Simulation summary

Task: estimate the r²SCAN result for GaPtRuMg (F-43m, No. 216).
Answer: average Mg Bader charge 1.62 e, average Ru Bader charge -0.73 e, average Pt Bader charge -1.47 e and average Ga Bader charge 0.58 e

Task: estimate the r²SCAN result for RhCa<sub>3</sub> (Pnma, No. 62).
Answer: average Ca Bader charge 1.10 e and average Rh Bader charge -3.31 e

Task: estimate the r2SCAN+rVV10 result for In<sub>3</sub>Tl<sub>2</sub>I<sub>5</sub> (C2/m, No. 12).
Answer: average Tl Bader charge 0.58 e, average In Bader charge 0.63 e and average I Bader charge -0.61 e

Task: estimate the r2SCAN+U result for CrBaNaF<sub>6</sub> (P312, No. 149).
Answer: average Na Bader charge 0.90 e, average Ba Bader charge 1.77 e, average Cr Bader charge 2.06 e and average F Bader charge -0.79 e

Task: estimate the r2SCAN+rVV10 result for V<sub>5</sub>PtTe<sub>12</sub> (Cm, No. 8).
Answer: average Pt Bader charge -0.48 e, average V Bader charge 1.13 e and average Te Bader charge -0.43 e

Task: estimate the r²SCAN result for Pd<sub>2</sub>RbCsO<sub>4</sub> (Amm2, No. 38).
Answer: average Cs Bader charge 0.86 e, average Rb Bader charge 0.88 e, average Pd Bader charge 1.01 e and average O Bader charge -0.94 e

Task: estimate the r²SCAN result for Cu<sub>3</sub>PdTi<sub>2</sub> (C2/c, No. 15).
Answer: average Ti Bader charge 1.24 e, average Pd Bader charge -1.05 e and average Cu Bader charge -0.48 e

Q: What does r²SCAN give for Cd<sub>2</sub>P<sub>6</sub>O<sub>17</sub> (P2<sub>1</sub>/c, No. 14)?
A: The average Cd Bader charge is 1.52 e, the average P Bader charge is 3.88 e and the average O Bader charge is -1.55 e.

Q: What does r2SCAN+rVV10 give for AgTeO<sub>4</sub> (P2/m, No. 10)?
A: The average Ag Bader charge is 1.15 e, the average Te Bader charge is 3.31 e and the average O Bader charge is -1.11 e.

Task: estimate the r2SCAN+rVV10 result for BiCa<sub>4</sub>SbI<sub>2</sub> (P2/m, No. 10).
Answer: average Ca Bader charge 1.44 e, average Bi Bader charge -1.96 e, average Sb Bader charge -2.01 e and average I Bader charge -0.89 e

Q: What does r²SCAN give for ReBaF<sub>8</sub> (P4/nmm, No. 129)?
A: The average Ba Bader charge is 1.81 e, the average Re Bader charge is 3.26 e and the average F Bader charge is -0.63 e.

Task: estimate the r²SCAN result for Ni<sub>5</sub>Mg<sub>7</sub>Ca (Imm2, No. 44).
Answer: average Ca Bader charge 1.27 e, average Mg Bader charge 1.34 e and average Ni Bader charge -2.14 e

Q: What does r²SCAN give for Ga<sub>2</sub>Co<sub>2</sub>SrB (P4/mmm, No. 123)?
A: The average Sr Bader charge is 1.31 e, the average Co Bader charge is -0.24 e, the average Ga Bader charge is -0.18 e and the average B Bader charge is -0.47 e.

Task: estimate the r²SCAN result for CuCaF<sub>5</sub> (C2/c, No. 15).
Answer: average Ca Bader charge 1.71 e, average Cu Bader charge 1.79 e and average F Bader charge -0.70 e

Q: What does r²SCAN give for SnPtRh<sub>2</sub>Sc<sub>4</sub> (R-3m, No. 166)?
A: The average Sc Bader charge is 1.57 e, the average Rh Bader charge is -1.57 e, the average Pt Bader charge is -2.01 e and the average Sn Bader charge is -1.14 e.

Q: What does r2SCAN+U give for CoYSrO<sub>4</sub> (Aem2, No. 39)?
A: The average Sr Bader charge is 1.58 e, the average Y Bader charge is 2.21 e, the average Co Bader charge is 1.49 e and the average O Bader charge is -1.32 e.

Task: estimate the r2SCAN+rVV10 result for C<sub>17</sub>H<sub>16</sub>ClCuN<sub>3</sub>O<sub>2</sub> (P2<sub>1</sub>, No. 4).
Answer: average N Bader charge -1.26 e, average H Bader charge 0.12 e, average Cu Bader charge 1.10 e, average C Bader charge 0.23 e, average O Bader charge -1.25 e and average Cl Bader charge -0.67 e

Task: estimate the r²SCAN result for ZnRu<sub>2</sub>La<sub>6</sub> (C2/m, No. 12).
Answer: average La Bader charge 0.78 e, average Ru Bader charge -1.63 e and average Zn Bader charge -1.41 e

Q: What does r2SCAN+rVV10 give for C<sub>10</sub>H<sub>6</sub>Cl<sub>6</sub>N<sub>2</sub>Zn (P-4b2, No. 117)?
A: The average Zn Bader charge is 1.25 e, the average C Bader charge is 0.27 e, the average N Bader charge is -1.32 e, the average H Bader charge is 0.14 e and the average Cl Bader charge is -0.37 e.

Q: What does r2SCAN+rVV10 give for RuBrCl<sub>5</sub> (C2/c, No. 15)?
A: The average Ru Bader charge is 1.38 e, the average Br Bader charge is 0.21 e and the average Cl Bader charge is -0.32 e.

Q: What does r²SCAN give for Y3P2S (Immm)?
A: The average Y Bader charge is 1.83 e, the average P Bader charge is -1.97 e and the average S Bader charge is -1.56 e.

Task: estimate the r²SCAN result for Au<sub>2</sub>PtBa<sub>6</sub> (P2<sub>1</sub>/c, No. 14).
Answer: average Ba Bader charge 0.88 e, average Pt Bader charge -1.87 e and average Au Bader charge -1.70 e

Q: What does r²SCAN give for CaSiAs2 (C2/c)?
A: The average Ca Bader charge is 1.47 e, the average Si Bader charge is 1.30 e and the average As Bader charge is -1.39 e.

Task: estimate the r²SCAN result for Pt<sub>5</sub>Pd<sub>4</sub>Mo (P4/mmm, No. 123).
Answer: average Mo Bader charge 0.98 e, average Pd Bader charge 0.11 e and average Pt Bader charge -0.28 e